Calculated properties

compound; symmetry; case; functional; remark; result
reaction Ru(acac)2(CO)2* → Ru(CH3C(O)CHC(CH2)O)(acac)(CO)2* + H* on Ru(10-11); -; acac: acetylacetonate; rev-vdW-DF2; close to its periodic image, so may depend on the cell's size; "stretched C-H bond length in the TS geometry (bond breaking) 1.45 angstrom; rigid-slab imaginary frequency at the first-order saddle point, given as a positive number 798 cm⁻¹; net charge on the adsorbate at the saddle point (Bader partitioning) -1.72 e; zero-point energy correction to the forward activation energy -0.08 eV"
wurtzite ZnO; P63mc; Li on Zn's site next to a vacancy of Zn, charge -1, spin 1, about C1 symmetry; PBEsol on HSE06 geometries; -; "integrated spin density summed over all Li sites 0.00 electrons; integrated spin density summed over all O sites 1.78 electrons; integrated spin density summed over all Zn sites 0.22 electrons"
zirconium orthosilicate; I41/amd; fluorine–hydrogen complex (F_O–H_i), charge 0, atom: O with 1 Si at 1.65 Å and 2 Zr at 2.11 to 2.17 Å, 2.2 Å from the defect; PBEsol ΔSCF on r2SCAN geometries; such values missed their lab check; O 1s core-level shift (CLS) referenced to the ideal bulk crystal -0.46 eV
adsorption structure of XeF2 on bare, non-hydroxylated β-Ga2O3(010); -; coverage 0.73 per nm², reacted: split into Xe (unbound) and 2 × F (on Ga), 2 Xe-F bonds opened; r2SCAN+rVV10; "not checked against measurements; the surface is metastable, as it has a lower form; other products may be lower"; reactive adsorption energy E_ads vs. gas-phase adsorbate (more negative = stronger binding) -4.62 eV
gas-phase ligand exchange Ir(acac)(cod) + AlCl3 → Ir(cod)Cl + Al(acac)Cl2; -; acac: acetylacetonate, cod: 1,5-cyclooctadiene; ωB97X-D3(BJ); -; "length of the new iridium–chlorine bond in the first reaction product 2.29 angstrom; BO_Mayer(Ir–Cl) of the new bond in product 1 0.84; Ir Hirshfeld charge (first product) 0.24 e; r(Al–O) for the bond formed in the second product 1.80 angstrom; Mayer's bond order for the new aluminum-oxygen bond in the second-listed product 1.56; partial atomic charge of aluminum in the second product (Hirshfeld method) 0.47 e"
F-43m AlSb host with silicon incorporated at 3.12% of the antimony lattice positions (5.4×10²⁰ cm⁻³); -; periodic doping, neutral charge state, lattice vectors held at pristine r2SCAN+rVV10 values, SOC off; r2SCAN meta-GGA; the same calculation in HSE06 missed its lab check; "plasma effective mass of holes (undoped host, rigid bands, same carrier density) 0.417 mₑ; unscreened free-carrier plasma energy from rigid emptying of the undoped host's valence bands to the same hole concentration 1.33 eV"
a single Ta adatom at an A step (with a square microfacet) of Ir(111); -; -; DFT (PBEsol); -; E_step − E_terrace (adatom at the lower step edge) -1.601 eV
initially bare Au(100), after adsorbing 0.7 S per nm²; -; reaction S(g) → S(surface), 1.34 nm² cell; r2SCAN+rVV10; this method missed its lab check; average ΔE of reaction over the coverage range from zero to the present coverage -3.92 eV
second transition state in the aqueous cleavage of the Ge-H bond of GeH2(SiH3)-H (a cluster model of SiGe) by NH2O⁻; -; "3 further explicit waters, etchant at 1 mol/L, associative path; at this point: Ge-H breaks and H transfer"; B3LYP-D4/C-PCM; -; "Ge–H distance to the leaving group 2.198 angstrom; magnitude of the imaginary wavenumber 823 cm⁻¹"
rhombohedral LaAlO3; R-3c; Mg on Al's site next to N on O's site, charge +4, C1 symmetry, local vibrational mode: the 4th highest of 4 found about its light atoms, mostly of atoms other than the defect's N and Mg; r2SCAN meta-GGA; "its lab check passed, but had no case like this; may lie within the host's longitudinal optical band"; Δω_harm (²⁴Mg → ²⁶Mg at the defect Mg) -1.5 cm⁻¹
Nb4N3; I4/mmm; interstitial fluorine, minimum-energy position, for HF decomposing to dissolved F and free H2; r2SCAN+rVV10 on rescaled r2SCAN geometries; "not checked against measurements; the lowest interstitial has a host atom off its site, which may take a high barrier to reach"; "dissolution energy neglecting zero-point vibrations 1.63 eV; energy of solution corrected for zero-point vibrations using r2SCAN frequencies 1.56 eV"
GaP (F-43m) with O on 3.12% of the P sites (7.7×10²⁰ cm⁻³); -; periodic array of neutral dopants, at the undoped r2SCAN lattice, no spin-orbit coupling; TASK on r2SCAN geometries; not checked against measurements; "O contribution to the conduction band minimum 0.4 %; energy of the minority-spin conduction band edge relative to the majority-spin edge 0.041 eV"
amorphous Si2N2O surface with 1.7 NH2/nm², 3.4 OH/nm² and 3.4 NH/nm²; -; "etch step (*NH)(*O)Si(OH)2 + H2O(g) → (*O)Si(OH)3 + *NH2 (H2O breaking the Si-N back bond; once the site has reacted with 1 H2O), Si site with initial Si-O bond lengths of 1.62, 1.63 and 1.66 Å and Si-N of 1.71 Å, cleavage of the 1.71 Å bond, 1.18 nm² surface cell"; r2SCAN+rVV10; "one patch of a glass that a learned potential made; one site of one small amorphous model; the surface is metastable, as it has a lower form"; "highest occupied orbital energy of the initial slab on the absolute vacuum scale -5.32 eV; position of the slab's lowest empty level prior to reaction, with the vacuum level set to zero -0.93 eV"
gallium(III) phosphide; F-43m; Si on P's site at the P core of the perfect 60° dislocation, Burgers vector 1/2⟨110⟩, line along ⟨110⟩, glide plane (111), core structure: glide set, with a 5/7 ring and a single period, one defect per 15.4 Å of line; r2SCAN meta-GGA; "this method missed its lab check in Si; includes the potential of a charged line, which depends on the cell"; "defect–dislocation interaction energy, attraction counted as positive, Fermi energy 0.38 eV above the valence band edge 1.89 eV; defect–dislocation interaction energy, attraction counted as positive, Fermi energy 1.11 eV above the valence band edge 0.43 eV"
hydroxylated m-ZrO2(-111) with 2.3 terminal OH, 2.3 bridging OH and 2.3 H2O per nm²; -; "C atom (in C2H6In; bonded to 3 H and In; one of 2 alike) of the adsorbed product of the step O-H* + InMe3 → O-InMe2* + CH4, adsorption density 0.75 nm⁻²"; HSE06 ΔSCF on r2SCAN+rVV10 geometries; "its lab check passed, but had no case like this; the product may have lower forms"; C 1s core-level binding energy (CLBE, from the surface's pre-adsorption vacuum level, aligned to one measured peak) 288.80 eV
TiN(111), with a full layer of O in the places of the next N, and H on one O in three; -; "C atom (in C12H35HfN4; bonded to 2 H, N and C; one of 4 alike) of reacted Hf(NEtMe)4 (turned into C12H35HfN4 (with H3 from the slab, on O)), coverage 0.62 per nm²"; RPBE ΔSCF on r2SCAN+rVV10 geometries; "its lab check passed, but had no case like this; an idealized termination; other products may be lower; the hole is probably overscreened in this small cell"; EB(C 1s) (EF = 0, calibrated to one experimental line) 287.29 eV
gaseous EtCp; -; name: ethylcyclopentadienyl radical; G0W0@ωB97X-D3(BJ)//ωB97X-D3(BJ); not checked against measurements; "ionization energy of occupied level 13, counted from the highest, degenerate levels grouped 16.7 eV; ionization energy of occupied level 14, counted from the highest, degenerate levels grouped 17.4 eV; ionization energy of occupied level 15, counted from the highest, degenerate levels grouped 17.9 eV; ionization energy of occupied level 16, counted from the highest, degenerate levels grouped 20.4 eV; ionization energy of occupied level 17, counted from the highest, degenerate levels grouped 22.2 eV; ionization energy of occupied level 18, counted from the highest, degenerate levels grouped 22.5 eV"
H-terminated Si(111); -; "reaction GeH3SiH3(g) + H* → SiH3* + GeH4(g) (exchange with a surface group; the molecule's Si atom gives one of its own H atoms to the leaving group, and takes the surface's) at a surface Si atom, computational cell spanning 1.15 nm^2"; transition-state theory on HSE06-D3(BJ)//r2SCAN+rVV10; not checked against measurements; "log10 of the number of barrier crossings per second per free site from the gas at 1 Torr and 400 °C -9.3; log10 of the number of barrier crossings per second per free site from the gas at 1 Torr and 600 °C -6.6; log10 of the number of barrier crossings per second per free site from the gas at 1 Torr and 800 °C -4.8; log10 of the number of barrier crossings per second per free site from the gas at 1 Torr and 1000 °C -3.6; common logarithm of the rate coefficient in s⁻¹ for reaction from the adsorbed state at T = 400 °C -1.3; common logarithm of the rate coefficient in s⁻¹ for reaction from the adsorbed state at T = 600 °C 1.8"
[La(C2HO4)(H2O)7]²⁺(aq) ⇌ [La(C2O4)(H2O)7]⁺(aq) + H⁺(aq); -; ligand, in any protonation state: oxalate; LC-ωPBE-D3(BJ)/SMD//B3LYP-D4 with no outer waters and a literature proton hydration energy; "the same calculation in ωB97M-V/SMD missed its lab check; the method's mean absolute error on like measurements is 4.1 log units"; pKa value at 25 °C 1.3
GaN(0001) with 0.75 ML Cl (three per four top-layer Ga atoms); -; recoil ejection of GaCl from the surface, outward-normal kick to the whole GaCl group incl. shared ligands, 3 Ga-N, 1 Ga-Cl and 1 Cl-Ga bonds to the surface, Ga 2.12 Å below the highest atom, 1.05 nm² cell, 0 K, one trajectory, 8.724 eV recoil, departing fragment = kicked atoms plus ligands that stayed on them, minus any that broke away; r2SCAN molecular dynamics; may be off, as the trajectory didn't conserve energy well; "normal kinetic energy of the departing fragment at 14.48 fs 7.15 eV; normal kinetic energy of the departing fragment at 30.21 fs 4.52 eV; normal kinetic energy of the departing fragment at 49.86 fs 2.53 eV; normal kinetic energy of the departing fragment at 75.12 fs 1.58 eV; normal kinetic energy of the departing fragment at 106 fs 0.94 eV; normal kinetic energy of the departing fragment at 148.1 fs 0.79 eV"
amorphous In-Ga-Zn-O (In:Ga:Zn = 2:1:3); -; Zn atom (bonded to 4 O at 1.97 to 2.01 Å), pristine structure from quench run 6; HSE06 on r2SCAN geometries; "such values missed their lab check; a learned potential made the glass"; ⁶⁷Zn quadrupole coupling C_Q (eQV_zz/h) 44.2 MHz
monoclinic Hf0.5Zr0.5O2, space group P21/c, doped with magnesium (3.12% of cation sites) and containing 1.56% compensating oxygen vacancies; -; epitaxially strained to the (001) plane of the polar phase at +1% biaxial strain, in its own lowest-energy orientation, single Zr16Hf15MgO63 SQS; r2SCAN meta-GGA; not checked against measurements; relative energy with respect to the ferroelectric Pca2_1 film -49.0 meV per formula unit
HCl-modified a-InGaZnO4 (7.7 HCl per nm² added to the bare surface); -; recoil ejection of GaCl from the surface, kick along the outward normal to the group GaCl as a whole with ligands that it shared with its neighbours, which has 3 Ga-O, 1 Ga-Cl and 1 Cl-Zn bonds to the surface and whose Ga lies 4.11 Å below the highest atom, 1.16 nm² cell at 0 K; PBEsol on r2SCAN geometries; "not checked against measurements; a learned potential made the glass"; neutral GaCl removal energy at frozen geometry 8.61 eV
NH2O⁻-induced splitting of Si(OH)3-GeH3 (SiGe model cluster) at its Si–Ge bond under aqueous conditions; -; 3 added explicit waters, c(etchant) = 1 mol/L, along the associative path; LC-ωPBE-D3(BJ)/SMD//B3LYP-D4; "this method missed its lab check; the change with temperature is unreliable; ωB97M-V's barriers for Ge and SiGe are far above those from measured etch rates"; lg(k/s⁻¹) per bond from Eyring theory at 80 °C and c(etchant) = 1 mol/L 5.9